* Sr2BaCaMg2P2As2 (space group Cm): PET-OMat-S (machine-learned potential) volume per atom 28 A^3/atom
* ordered AlP0.6Sb0.4 (space group R3m), -4.5% equibiaxial strain in (10-10): GGA-PBEsol volume per atom 22 A^3/atom